First-principles data

NaSbS₃ (Cmc2₁, #36) was studied in LDA, where its V/N equals 21.4 A^3/atom.
Within PET-OMat-S (machine-learned potential), InGa₄As₂Sb₃ (R3m, #160) (-1.5% uniaxial strain along [0001]) (remark: without LO-TO splitting) is found to have a highest optical phonon frequency at Γ of 245 1/cm.
SrAuSi (P6̄m2, #187) was studied in PBEsol, where its C13 equals 43.47 GPa, its C33 equals 72.65 GPa, its C44 equals 29.85 GPa, its Drude plasma energy ħω_p averaged over directions equals 4.923 eV, its in-plane Drude plasma frequency equals 5.745 eV and its c-axis Drude plasma frequency equals 2.590 eV.
MgZn4O5 (I4/mmm) was studied in MACE-MPA-0 (machine-learned potential), where its V/N equals 10.1 A^3/atom.
Y₃PdGa₂ (P4/mmm, #123) was studied in HSE06, where its calculated VBM–CBM gap equals 0.00 eV.
Within HSE06, Cd₄HgZnS₆ (P3m1, #156) (on the lattice of Cd4HgZnSe6) is found to have a calculated VBM–CBM gap of 1.36 eV.
Within N12, Na2BaSrSb2 (P-4m2) (on the lattice of Na2BaSrAs2) is found to have a lowest zone-center optical phonon frequency (negative if imaginary) of 55.38 1/cm.
TiTa₂CN₂ (P3̄m1, #164) was studied in r2SCAN, where its electron-phonon resistivity at 300 K equals 35.1 μΩ·cm.